Simulation summary

- 4H-SiC (P63mc) with Tl on 2.78% of the C sites (1.3×10²¹ cm⁻³), periodic array of neutral dopants, site beside 4 Si (hexagonal), at the undoped r2SCAN lattice, site symmetry 3m, no spin-orbit coupling: TASK on r2SCAN geometries (remark: not checked against measurements; another form is close in energy, and other methods may prefer it) calculated centroid of the lowest minority-spin in-gap impurity band above the VBM 1.41 eV, calculated lower edge of the lowest minority-spin in-gap impurity band relative to the VBM 1.28 eV, calculated top of the lowest minority-spin impurity band in the gap above the valence band edge 1.47 eV, fractional occupancy of the lowest in-gap impurity band in the minority spin channel 100 %, percentage of the lowest minority-spin impurity band in the gap residing on Tl 32 %, proportion of the lowest in-gap impurity band localised on the neighbours of Tl (minority spin) 26 %
- hexagonal SiC (4H, P6₃mc) containing 7.6×10²⁰ Tl atoms/cm³ in place of 1.56% of the C atoms, neutral dopants periodically arranged on hexagonal sites (4 Si neighbors, symmetry 3m), undoped lattice constants from r2SCAN, SOC omitted: TASK on r2SCAN geometries (remark: not checked against measurements; another form is close in energy, and other methods may prefer it) calculated centroid of the lowest minority-spin in-gap impurity band above the VBM 1.43 eV, calculated lower edge of the lowest minority-spin in-gap impurity band relative to the VBM 1.38 eV, calculated top of the lowest minority-spin impurity band in the gap above the valence band edge 1.46 eV, fractional occupancy of the lowest in-gap impurity band in the minority spin channel 100 %, percentage of the lowest minority-spin impurity band in the gap residing on Tl 31 %, proportion of the lowest in-gap impurity band localised on the neighbours of Tl (minority spin) 25 %
- 3C-SiC:In (F-43m, [In] = 3.0×10²¹ cm⁻³, 6.25% of C sites), periodically repeated neutral dopants, lattice constants fixed at the undoped r2SCAN values, no SOC: DFT-r2SCAN (remark: not checked against measurements; the valence band edge is ill-defined) calculated centroid of the lowest minority-spin in-gap impurity band above the VBM 1.15 eV, calculated lower edge of the lowest minority-spin in-gap impurity band relative to the VBM 0.94 eV, calculated top of the lowest minority-spin impurity band in the gap above the valence band edge 1.65 eV, fractional occupancy of the lowest in-gap impurity band in the minority spin channel 99 %, percentage of the lowest minority-spin impurity band in the gap residing on In 30 %, proportion of the lowest in-gap impurity band localised on the neighbours of In (minority spin) 27 %
- hexagonal SiC (4H, P6₃mc) containing 7.6×10²⁰ O atoms/cm³ in place of 1.56% of the Si atoms, neutral dopants in a periodic supercell, hexagonal site with 4 C neighbours, lattice fixed at the undoped host's r2SCAN values, site symmetry m, without spin-orbit coupling: LAK on r2SCAN geometries (remark: not checked against measurements; another form is close in energy, and other methods may prefer it) calculated centroid of the lowest minority-spin in-gap impurity band above the VBM 1.94 eV, calculated lower edge of the lowest minority-spin in-gap impurity band relative to the VBM 1.76 eV, calculated top of the lowest minority-spin impurity band in the gap above the valence band edge 2.06 eV, fractional occupancy of the lowest in-gap impurity band in the minority spin channel 0.0 %, percentage of the lowest minority-spin impurity band in the gap residing on O 9 %, proportion of the lowest in-gap impurity band localised on the neighbours of O (minority spin) 46 %